Simulation summary

iridium [No. 225], interstitial B, in equilibrium with B2H6 and H2 at 1 bar each, compound phases excluded / RPBE on rescaled r²SCAN geometries (remark: the same calculation in r2SCAN missed its lab check on heats of solution) / common logarithm of the equilibrium B-to-host atom ratio in solid solution at 100 °C: -5.2
trinickel silicide [No. 221], interstitial B, in equilibrium with B2H6 and H2 at 1 bar each, compound phases excluded / PBEsol on rescaled r²SCAN geometries (remark: not checked against measurements; beyond the dilute limit, so only a formal value) / common logarithm of the equilibrium B-to-host atom ratio in solid solution at 400 °C: -0.9 / common logarithm of the equilibrium B-to-host atom ratio in solid solution at 800 °C: 1.1
titanium trialuminide [No. 139], interstitial B, in equilibrium with B2H6 and H2 at 1 bar each, compound phases excluded / PBEsol on rescaled r²SCAN geometries (remark: not checked against measurements) / common logarithm of the equilibrium B-to-host atom ratio in solid solution at 100 °C: -6.3
titanium monosilicide [No. 62], interstitial B, in equilibrium with B2H6 and H2 at 1 bar each, compound phases excluded / PBEsol on rescaled r²SCAN geometries (remark: not checked against measurements; beyond the dilute limit, so only a formal value) / common logarithm of the equilibrium B-to-host atom ratio in solid solution at 800 °C: -0.6
WSi2 [I4/mmm], interstitial B, under 1 bar each of B2H6 and H2, if no compound forms / RPBE on rescaled r²SCAN geometries (remark: not checked against measurements) / common logarithm of the equilibrium B-to-host atom ratio in solid solution at 100 °C: -31.2 / common logarithm of the equilibrium B-to-host atom ratio in solid solution at 400 °C: -15.1 / common logarithm of the equilibrium B-to-host atom ratio in solid solution at 800 °C: -7.6
NiAl [Pm-3m], interstitial B, under 1 bar each of B2H6 and H2, if no compound forms / PBEsol on rescaled r²SCAN geometries (remark: not checked against measurements) / common logarithm of the equilibrium B-to-host atom ratio in solid solution at 100 °C: -30.8 / common logarithm of the equilibrium B-to-host atom ratio in solid solution at 400 °C: -14.8 / common logarithm of the equilibrium B-to-host atom ratio in solid solution at 800 °C: -7.2
tantalum(IV) carbide [No. 225], interstitial B, in equilibrium with B2H6 and H2 at 1 bar each, compound phases excluded / PBEsol on rescaled r²SCAN geometries (remark: not checked against measurements) / common logarithm of the equilibrium B-to-host atom ratio in solid solution at 100 °C: -42.5 / common logarithm of the equilibrium B-to-host atom ratio in solid solution at 400 °C: -21.1 / common logarithm of the equilibrium B-to-host atom ratio in solid solution at 800 °C: -11.1
molybdenum [No. 229], B–vacancy complex, exposed to B2H6 and H2 at 1 bar each, equilibrium vacancy population, compound formation suppressed / r2SCAN (remark: not checked against measurements) / common logarithm of the equilibrium B-to-host atom ratio in solid solution at 100 °C: -20.3 / common logarithm of the equilibrium B-to-host atom ratio in solid solution at 400 °C: -8.1 / common logarithm of the equilibrium B-to-host atom ratio in solid solution at 800 °C: -2.3
Co [Fm-3m], interstitial B, ferromagnetic, under 1 bar each of B2H6 and H2, if no compound forms / RPBE (remark: this method missed its lab check on heats of solution; beyond the dilute limit, so only a formal value) / common logarithm of the equilibrium B-to-host atom ratio in solid solution at 100 °C: 1.3 / common logarithm of the equilibrium B-to-host atom ratio in solid solution at 400 °C: 3.0 / common logarithm of the equilibrium B-to-host atom ratio in solid solution at 800 °C: 3.9
platinum [No. 225], B–vacancy complex, exposed to B2H6 and H2 at 1 bar each, equilibrium vacancy population, compound formation suppressed / r2SCAN (remark: not checked against measurements; run without spin, though r2SCAN would give the crystal moments; beyond the dilute limit, so only a formal value) / common logarithm of the equilibrium B-to-host atom ratio in solid solution at 100 °C: 6.5 / common logarithm of the equilibrium B-to-host atom ratio in solid solution at 400 °C: 6.3 / common logarithm of the equilibrium B-to-host atom ratio in solid solution at 800 °C: 6.3
elemental ruthenium [No. 194], B–vacancy complex, exposed to B2H6 and H2 at 1 bar each, equilibrium vacancy population, compound formation suppressed / r2SCAN (remark: not checked against measurements) / common logarithm of the equilibrium B-to-host atom ratio in solid solution at 100 °C: -18.9 / common logarithm of the equilibrium B-to-host atom ratio in solid solution at 400 °C: -7.4 / common logarithm of the equilibrium B-to-host atom ratio in solid solution at 800 °C: -2.0
nickel monosilicide [No. 62], interstitial B, in equilibrium with B2H6 and H2 at 1 bar each, compound phases excluded / r2SCAN (remark: not checked against measurements) / common logarithm of the equilibrium B-to-host atom ratio in solid solution at 100 °C: -22.7 / common logarithm of the equilibrium B-to-host atom ratio in solid solution at 400 °C: -10.3 / common logarithm of the equilibrium B-to-host atom ratio in solid solution at 800 °C: -4.4
rhodium monosilicide [No. 62], interstitial B, in equilibrium with B2H6 and H2 at 1 bar each, compound phases excluded / r²SCAN+rVV10 on rescaled r²SCAN geometries (remark: not checked against measurements) / common logarithm of the equilibrium B-to-host atom ratio in solid solution at 100 °C: -11.5 / common logarithm of the equilibrium B-to-host atom ratio in solid solution at 400 °C: -4.1
rhodium aluminide [No. 221], interstitial B, in equilibrium with B2H6 and H2 at 1 bar each, compound phases excluded / r2SCAN (remark: not checked against measurements) / common logarithm of the equilibrium B-to-host atom ratio in solid solution at 100 °C: -48.4 / common logarithm of the equilibrium B-to-host atom ratio in solid solution at 400 °C: -24.5 / common logarithm of the equilibrium B-to-host atom ratio in solid solution at 800 °C: -13.3
titanium [No. 194], B–vacancy complex, exposed to B2H6 and H2 at 1 bar each, equilibrium vacancy population, compound formation suppressed / r2SCAN (remark: not checked against measurements) / common logarithm of the equilibrium B-to-host atom ratio in solid solution at 100 °C: -3.9
Cu [Fm-3m], B trapped at a vacancy, vacancies in equilibrium, under 1 bar each of B2H6 and H2, if no compound forms / r2SCAN (remark: not checked against measurements; beyond the dilute limit, so only a formal value) / common logarithm of the equilibrium B-to-host atom ratio in solid solution at 800 °C: -0.6
elemental rhodium [No. 225], interstitial B, in equilibrium with B2H6 and H2 at 1 bar each, compound phases excluded / r²SCAN+rVV10 on rescaled r²SCAN geometries (remark: the same calculation in r2SCAN missed its lab check on heats of solution; beyond the dilute limit, so only a formal value) / common logarithm of the equilibrium B-to-host atom ratio in solid solution at 100 °C: 9.3 / common logarithm of the equilibrium B-to-host atom ratio in solid solution at 400 °C: 7.4 / common logarithm of the equilibrium B-to-host atom ratio in solid solution at 800 °C: 6.7
TiN [Fm-3m], interstitial B, under 1 bar each of B2H6 and H2, if no compound forms / r2SCAN (remark: not checked against measurements) / common logarithm of the equilibrium B-to-host atom ratio in solid solution at 100 °C: -66.0 / common logarithm of the equilibrium B-to-host atom ratio in solid solution at 400 °C: -34.1 / common logarithm of the equilibrium B-to-host atom ratio in solid solution at 800 °C: -19.2
aluminium [No. 225], interstitial B, in equilibrium with B2H6 and H2 at 1 bar each, compound phases excluded / r2SCAN (remark: this method missed its lab check on heats of solution) / common logarithm of the equilibrium B-to-host atom ratio in solid solution at 100 °C: -14.5 / common logarithm of the equilibrium B-to-host atom ratio in solid solution at 400 °C: -5.7